Task: estimate the a collision-limit estimate on ωB97M(2)//PBE0-D3(BJ) result for the gas-phase reaction [GaI]2 → 2 GaI (remark: not checked against measurements).
Answer: log10 of an upper bound on the high-pressure rate constant in s⁻¹ (200 °C) 8.9, log10 of an upper bound on the high-pressure rate constant in s⁻¹ (300 °C) 10.2 and log10 of an upper bound on the high-pressure rate constant in s⁻¹ (400 °C) 11.1

Task: estimate the a collision-limit estimate on r2SCAN-D4//PBE0-D3(BJ) result for the gas-phase reaction Pt(CO)3(py) → Pt(CO)2(py) + CO (py: pyridine) (remark: not checked against measurements).
Answer: log10 of an upper bound on the high-pressure rate constant in s⁻¹ (200 °C) 8.6, log10 of an upper bound on the high-pressure rate constant in s⁻¹ (300 °C) 10.2 and log10 of an upper bound on the high-pressure rate constant in s⁻¹ (400 °C) 11.3

Q: What does a collision-limit estimate on PBE0-D3(BJ) give for the gas-phase reaction GeCl(OH)3 → GeCl(OH)2 + OH (remark: not checked against measurements)?
A: The log10 of an upper bound on the high-pressure rate constant in s⁻¹ (200 °C) is -26.9, the log10 of an upper bound on the high-pressure rate constant in s⁻¹ (300 °C) is -19.0 and the log10 of an upper bound on the high-pressure rate constant in s⁻¹ (400 °C) is -13.5.

Q: What does a collision-limit estimate on ωB97M(2)//PBE0-D3(BJ) give for the gas-phase reaction Ti(NMe2)3(NiPr2) → Ti(NMe2)3 + NiPr2 (remark: not checked against measurements)?
A: The log10 of an upper bound on the high-pressure rate constant in s⁻¹ (200 °C) is -16.9, the log10 of an upper bound on the high-pressure rate constant in s⁻¹ (300 °C) is -10.4 and the log10 of an upper bound on the high-pressure rate constant in s⁻¹ (400 °C) is -5.8.

Task: estimate the a collision-limit estimate on CCSD(T)//PBE0-D3(BJ) result for the gas-phase reaction [Ti(OH)4]2 → 2 Ti(OH)4 (remark: not checked against measurements).
Answer: log10 of an upper bound on the high-pressure rate constant in s⁻¹ (200 °C) 7.9, log10 of an upper bound on the high-pressure rate constant in s⁻¹ (300 °C) 10.0 and log10 of an upper bound on the high-pressure rate constant in s⁻¹ (400 °C) 11.4

Task: estimate the a collision-limit estimate on PBE0-D3(BJ) result for the gas-phase reaction BMe2(OiPr) → BMe2 + OiPr (remark: not checked against measurements).
Answer: log10 of an upper bound on the high-pressure rate constant in s⁻¹ (200 °C) -40.9, log10 of an upper bound on the high-pressure rate constant in s⁻¹ (300 °C) -30.3 and log10 of an upper bound on the high-pressure rate constant in s⁻¹ (400 °C) -22.8

Task: estimate the a collision-limit estimate on ωB97M(2)//PBE0-D3(BJ) result for the gas-phase reaction NbO(NEtMe)3 → NbO(NEtMe)2 + NEtMe (remark: not checked against measurements).
Answer: log10 of an upper bound on the high-pressure rate constant in s⁻¹ (200 °C) -18.1, log10 of an upper bound on the high-pressure rate constant in s⁻¹ (300 °C) -11.3 and log10 of an upper bound on the high-pressure rate constant in s⁻¹ (400 °C) -6.5

Q: What does a collision-limit estimate on PBE0-D3(BJ) give for the gas-phase reaction PMe2(vinyl) → PMe2 + vinyl (remark: not checked against measurements)?
A: The log10 of an upper bound on the high-pressure rate constant in s⁻¹ (200 °C) is -18.0, the log10 of an upper bound on the high-pressure rate constant in s⁻¹ (300 °C) is -11.6 and the log10 of an upper bound on the high-pressure rate constant in s⁻¹ (400 °C) is -7.0.

Task: estimate the a collision-limit estimate on CCSD(T)//PBE0-D3(BJ) result for the gas-phase reaction ZnCl(iPr-amd) → ZnCl + iPr-amd (iPr-amd: N,N'-diisopropylacetamidinato) (remark: not checked against measurements).
Answer: log10 of an upper bound on the high-pressure rate constant in s⁻¹ (200 °C) -24.9, log10 of an upper bound on the high-pressure rate constant in s⁻¹ (300 °C) -17.2 and log10 of an upper bound on the high-pressure rate constant in s⁻¹ (400 °C) -11.8

Q: What does a collision-limit estimate on PBE0-D3(BJ) give for the gas-phase reaction ReCp(vtms)(CO)2 → ReCp(vtms)(CO) + CO (vtms: vinyltrimethylsilane) (remark: not checked against measurements)?
A: The log10 of an upper bound on the high-pressure rate constant in s⁻¹ (200 °C) is -8.3, the log10 of an upper bound on the high-pressure rate constant in s⁻¹ (300 °C) is -3.8 and the log10 of an upper bound on the high-pressure rate constant in s⁻¹ (400 °C) is -0.7.

Q: What does a collision-limit estimate on ωB97M-V//PBE0-D3(BJ) give for the gas-phase reaction TiCl3(NHiPr) → TiCl3 + NHiPr (remark: not checked against measurements; unsure, as CCSD(T) disagrees)?
A: The log10 of an upper bound on the high-pressure rate constant in s⁻¹ (200 °C) is -13.8, the log10 of an upper bound on the high-pressure rate constant in s⁻¹ (300 °C) is -7.9 and the log10 of an upper bound on the high-pressure rate constant in s⁻¹ (400 °C) is -3.8.

Task: estimate the a collision-limit estimate on ωB97M(2)//PBE0-D3(BJ) result for the gas-phase reaction As(OH) → As + OH (remark: not checked against measurements).
Answer: log10 of an upper bound on the high-pressure rate constant in s⁻¹ (200 °C) -19.6, log10 of an upper bound on the high-pressure rate constant in s⁻¹ (300 °C) -13.5 and log10 of an upper bound on the high-pressure rate constant in s⁻¹ (400 °C) -9.2

Task: estimate the a collision-limit estimate on PBE0-D3(BJ) result for the gas-phase reaction SiMe3(OSiH3) → SiMe3 + OSiH3 (remark: not checked against measurements).
Answer: log10 of an upper bound on the high-pressure rate constant in s⁻¹ (200 °C) -41.1, log10 of an upper bound on the high-pressure rate constant in s⁻¹ (300 °C) -30.7 and log10 of an upper bound on the high-pressure rate constant in s⁻¹ (400 °C) -23.3

Task: estimate the a collision-limit estimate on PBE0-D3(BJ) result for the gas-phase reaction TaH4 → TaH3 + H (remark: not checked against measurements; spin-orbit coupling is treated only roughly).
Answer: log10 of an upper bound on the high-pressure rate constant in s⁻¹ (200 °C) -15.7, log10 of an upper bound on the high-pressure rate constant in s⁻¹ (300 °C) -10.1 and log10 of an upper bound on the high-pressure rate constant in s⁻¹ (400 °C) -6.1

Task: estimate the a collision-limit estimate on ωB97M-V//PBE0-D3(BJ) result for the gas-phase reaction La(vinyl)3 → La(vinyl)2 + vinyl (remark: not checked against measurements).
Answer: log10 of an upper bound on the high-pressure rate constant in s⁻¹ (200 °C) -18.9, log10 of an upper bound on the high-pressure rate constant in s⁻¹ (300 °C) -12.4 and log10 of an upper bound on the high-pressure rate constant in s⁻¹ (400 °C) -7.8

Q: What does a collision-limit estimate on ωB97M-V//PBE0-D3(BJ) give for the gas-phase reaction Ti(OMe)3(OtBu) → Ti(OMe)3 + OtBu (remark: not checked against measurements; unsure, as CCSD(T) disagrees)?
A: The log10 of an upper bound on the high-pressure rate constant in s⁻¹ (200 °C) is -21.4, the log10 of an upper bound on the high-pressure rate constant in s⁻¹ (300 °C) is -13.9 and the log10 of an upper bound on the high-pressure rate constant in s⁻¹ (400 °C) is -8.6.

Task: estimate the a collision-limit estimate on ωB97M-V//PBE0-D3(BJ) result for the gas-phase reaction AsMe2(SiH3) → AsMe2 + SiH3 (remark: not checked against measurements).
Answer: log10 of an upper bound on the high-pressure rate constant in s⁻¹ (200 °C) -10.9, log10 of an upper bound on the high-pressure rate constant in s⁻¹ (300 °C) -5.8 and log10 of an upper bound on the high-pressure rate constant in s⁻¹ (400 °C) -2.3

Task: estimate the a collision-limit estimate on ωB97M-V//PBE0-D3(BJ) result for the gas-phase reaction Zr(MeCp)(OEt)3 → Zr(MeCp)(OEt)2 + OEt (remark: not checked against measurements).
Answer: log10 of an upper bound on the high-pressure rate constant in s⁻¹ (200 °C) -28.4, log10 of an upper bound on the high-pressure rate constant in s⁻¹ (300 °C) -19.9 and log10 of an upper bound on the high-pressure rate constant in s⁻¹ (400 °C) -13.9

Q: What does a collision-limit estimate on ωB97M-V//PBE0-D3(BJ) give for the gas-phase reaction [In(NEtMe)]2 → 2 In(NEtMe) (remark: not checked against measurements)?
A: The log10 of an upper bound on the high-pressure rate constant in s⁻¹ (200 °C) is 6.5, the log10 of an upper bound on the high-pressure rate constant in s⁻¹ (300 °C) is 8.8 and the log10 of an upper bound on the high-pressure rate constant in s⁻¹ (400 °C) is 10.4.

Q: What does a collision-limit estimate on ωB97M-V//PBE0-D3(BJ) give for the gas-phase reaction BH3(OH2) → BH3 + H2O (remark: not checked against measurements)?
A: The log10 of an upper bound on the high-pressure rate constant in s⁻¹ (200 °C) is 10.9, the log10 of an upper bound on the high-pressure rate constant in s⁻¹ (300 °C) is 11.9 and the log10 of an upper bound on the high-pressure rate constant in s⁻¹ (400 °C) is 12.5.

Q: What does a collision-limit estimate on PBE0-D3(BJ) give for the gas-phase reaction Ba(acac)2 → Ba(acac) + acac (acac: acetylacetonato) (remark: not checked against measurements)?
A: The log10 of an upper bound on the high-pressure rate constant in s⁻¹ (200 °C) is -31.1, the log10 of an upper bound on the high-pressure rate constant in s⁻¹ (300 °C) is -22.1 and the log10 of an upper bound on the high-pressure rate constant in s⁻¹ (400 °C) is -15.8.

Q: What does a collision-limit estimate on PBE0-D3(BJ) give for the gas-phase reaction In(MeCp) → In + MeCp (remark: not checked against measurements; spin-orbit coupling is treated only roughly)?
A: The log10 of an upper bound on the high-pressure rate constant in s⁻¹ (200 °C) is -15.2, the log10 of an upper bound on the high-pressure rate constant in s⁻¹ (300 °C) is -9.6 and the log10 of an upper bound on the high-pressure rate constant in s⁻¹ (400 °C) is -5.7.

Q: What does a collision-limit estimate on PBE0-D3(BJ) give for the gas-phase reaction LaCl3(OMe2) → LaCl3 + Me2O (remark: not checked against measurements)?
A: The log10 of an upper bound on the high-pressure rate constant in s⁻¹ (200 °C) is 5.7, the log10 of an upper bound on the high-pressure rate constant in s⁻¹ (300 °C) is 7.8 and the log10 of an upper bound on the high-pressure rate constant in s⁻¹ (400 °C) is 9.3.

Q: What does a collision-limit estimate on ωB97M(2)//PBE0-D3(BJ) give for the gas-phase reaction TeBr → Te + Br (remark: not checked against measurements; spin-orbit coupling is treated only roughly)?
A: The log10 of an upper bound on the high-pressure rate constant in s⁻¹ (200 °C) is -9.5, the log10 of an upper bound on the high-pressure rate constant in s⁻¹ (300 °C) is -5.3 and the log10 of an upper bound on the high-pressure rate constant in s⁻¹ (400 °C) is -2.4.

Q: What does a collision-limit estimate on ωB97M-V//PBE0-D3(BJ) give for the gas-phase reaction MnCp(CO)2(NH3) → MnCp(CO)2 + NH3 (remark: not checked against measurements; unsure, as CCSD(T) disagrees; a ground state's spin is unsure)?
A: The log10 of an upper bound on the high-pressure rate constant in s⁻¹ (200 °C) is 8.2, the log10 of an upper bound on the high-pressure rate constant in s⁻¹ (300 °C) is 10.1 and the log10 of an upper bound on the high-pressure rate constant in s⁻¹ (400 °C) is 11.3.

Q: What does a collision-limit estimate on ωB97M(2)//PBE0-D3(BJ) give for the gas-phase reaction PEtCl2 → PCl2 + Et (remark: not checked against measurements)?
A: The log10 of an upper bound on the high-pressure rate constant in s⁻¹ (200 °C) is -12.4, the log10 of an upper bound on the high-pressure rate constant in s⁻¹ (300 °C) is -6.8 and the log10 of an upper bound on the high-pressure rate constant in s⁻¹ (400 °C) is -2.9.

Task: estimate the a collision-limit estimate on PBE0-D3(BJ) result for the gas-phase reaction GeH2Et2 → GeHEt2 + H (remark: not checked against measurements).
Answer: log10 of an upper bound on the high-pressure rate constant in s⁻¹ (200 °C) -20.6, log10 of an upper bound on the high-pressure rate constant in s⁻¹ (300 °C) -14.0 and log10 of an upper bound on the high-pressure rate constant in s⁻¹ (400 °C) -9.4

Q: What does a collision-limit estimate on ωB97M(2)//PBE0-D3(BJ) give for the gas-phase reaction [Al(OEt)3]2 → 2 Al(OEt)3 (remark: not checked against measurements)?
A: The log10 of an upper bound on the high-pressure rate constant in s⁻¹ (200 °C) is -9.3, the log10 of an upper bound on the high-pressure rate constant in s⁻¹ (300 °C) is -4.0 and the log10 of an upper bound on the high-pressure rate constant in s⁻¹ (400 °C) is -0.4.

Q: What does a collision-limit estimate on ωB97M(2)//PBE0-D3(BJ) give for the gas-phase reaction Cu(NH2) → Cu + NH2 (remark: not checked against measurements)?
A: The log10 of an upper bound on the high-pressure rate constant in s⁻¹ (200 °C) is -13.4, the log10 of an upper bound on the high-pressure rate constant in s⁻¹ (300 °C) is -8.3 and the log10 of an upper bound on the high-pressure rate constant in s⁻¹ (400 °C) is -4.7.

Task: estimate the a collision-limit estimate on ωB97M-V//PBE0-D3(BJ) result for the gas-phase reaction SiHEt3 → SiEt3 + H (remark: not checked against measurements).
Answer: log10 of an upper bound on the high-pressure rate constant in s⁻¹ (200 °C) -27.2, log10 of an upper bound on the high-pressure rate constant in s⁻¹ (300 °C) -19.5 and log10 of an upper bound on the high-pressure rate constant in s⁻¹ (400 °C) -14.1

Q: What does a collision-limit estimate on ωB97M-V//PBE0-D3(BJ) give for the gas-phase reaction SnMe3(nPr) → SnMe3 + nPr (remark: not checked against measurements)?
A: The log10 of an upper bound on the high-pressure rate constant in s⁻¹ (200 °C) is -11.1, the log10 of an upper bound on the high-pressure rate constant in s⁻¹ (300 °C) is -5.7 and the log10 of an upper bound on the high-pressure rate constant in s⁻¹ (400 °C) is -1.9.

Task: estimate the a collision-limit estimate on ωB97M(2)//PBE0-D3(BJ) result for the gas-phase reaction AlMe2(StBu) → AlMe2 + StBu (remark: not checked against measurements).
Answer: log10 of an upper bound on the high-pressure rate constant in s⁻¹ (200 °C) -24.0, log10 of an upper bound on the high-pressure rate constant in s⁻¹ (300 °C) -16.5 and log10 of an upper bound on the high-pressure rate constant in s⁻¹ (400 °C) -11.2